Calculated properties

Calculations on ZnGa2SiN4 [Pmm2] with HSE12 yield a calculated direct band gap of 2.949 eV. With r²SCAN+rVV10, we obtain for ZrW2S5Se [Cm] (at 1.5 GPa) (remark: without LO-TO splitting) a maximum zone-center phonon frequency (no LO-TO splitting) of 433 cm^-1. With DFT (PBEsol), we obtain for LaRu2SiAs [I4mm] (-1% biaxial strain in the (001) plane) (remark: without LO-TO splitting) a maximum zone-center phonon frequency (no LO-TO splitting) of 388 cm^-1. With HSE12s, we obtain for Zr3S2Se4 [P-3m1] a calculated direct band gap of 1.498 eV. With Stillinger-Weber (force field), we obtain for Zn5S3SeTe [R3m] (-1.5% biaxial strain in the (10-10) plane) a mean atomic volume of 22.0 Å³/atom. Calculations on Zr3GeO8 [I-42m] (+2.25% shear strain between [001] and [110]) with DFT (r2SCAN) yield a minimum optical phonon frequency ω_min at the Γ point (imaginary modes negative) of 133.6 cm^-1, an ε∞ (isotropic average) of 4.781 and a n∞ (orientational average) of 2.187. Calculations on Ca2RhNiZn [Imm2] (under 3 GPa) with DFT-LDA yield a density of states N(E) averaged over approximately EF ± 0.2 eV of 0.437 states/eV per atom. Calculations on HgGaSe [P-6m2] with DFT (PBEsol) yield an enthalpy of formation of -0.27 eV per atom. Calculations on MgHg3ZnTe5 [R3m] (+1.2% uniaxial strain along [11-20]) with HISS yield a calculated direct band gap of 0.817 eV, an energy difference ΔE with respect to the unstrained lattice of 0.725 meV/atom and a uniaxial normal stress (compression negative) of 0.586 GPa. Calculations on TiPt4Al [Cmmm] (at the lattice parameters of TiCu4Al) with hybrid DFT (HSE06) yield a calculated energy band gap of 0.00 eV. Calculations on TiWGeSi3 [P4mm] with DFT (PBEsol) (remark: without LO-TO splitting) yield a maximum zone-center phonon frequency (no LO-TO splitting) of 358 cm^-1. With DFT (PBEsol), we obtain for VPdGa [P-62m] a C13 of 120.2 GPa, a C33 of 258.2 GPa, a C44 of 57.51 GPa, a highest spin moment of any atom of 0.168 μB, a ν (Hill average) of 0.353 and a polycrystalline longitudinal elastic wave velocity vl of 5.364 km/s. Calculations on ZnCd3Se4 [P-43m] with PET-OMAD-S+D3(BJ) (machine-learned potential) yield an energy relative to the composition-weighted average of ZnSe and CdSe in their F-43m forms of 6.692 meV/atom. Calculations on CsKAgSb [P21/m] (-1.2% biaxial strain in the (001) plane) with DFT (PBEsol) yield a mean atomic volume of 36.1 Å³/atom. Calculations on BaTa2O6 [P-31m] ((11-20) plane strained biaxially by -3%) with DFT (PBEsol) (remark: without LO-TO splitting) yield a maximum zone-center phonon frequency (no LO-TO splitting) of 770 cm^-1. Calculations on CSi7 [Amm2] with DFT (PBEsol) (remark: without LO-TO splitting) yield a maximum zone-center phonon frequency (no LO-TO splitting) of 626 cm^-1. Calculations on CdZn4SeTe4 [R3m] with DFT (r2SCAN) yield an enthalpy of formation of -0.58 eV per atom. Calculations on TiNbCoAl5 [P4/mmm] with vdW-DF-C09 yield a density of states N(E) averaged over approximately EF ± 0.2 eV of 0.655 states/eV per atom. Calculations on Sr3AgPd2Zn3Ga3 [Cm] with DFT (r2SCAN) yield a mean atomic volume of 23.1 Å³/atom. Calculations on CsRbAu2Cl2F4 [Cm] with DFT (PBEsol) yield a minimum optical phonon frequency ω_min at the Γ point (imaginary modes negative) of 30.16 cm^-1. Calculations on TaNb3V4Al4 [Pmm2] with DFT (r2SCAN) yield a mean atomic volume of 15.5 Å³/atom. With DFT (PBEsol), we obtain for K2BaSrI6 [R3] an electron effective mass m* of 0.33 mₑ. With PET-OMat-S (machine-learned potential), we obtain for Mo4Al [I4/m] a minimum optical phonon frequency ω_min at the Γ point (imaginary modes negative) of 175.7 cm^-1. With DFT-LDA, we obtain for Zr3Hf2NbN6 [P3m1] (remark: doubtful: it includes the strain energy of another functional's geometry) an enthalpy of formation of -2.30 eV per atom.